- AsIn2PS4Se4 (space group C2): PET-OMat-S+D3(BJ) (machine-learned potential) ΔH_mix relative to InPS2Se2 (C2) and InAsS2Se2 (C2) 1.026 meV/atom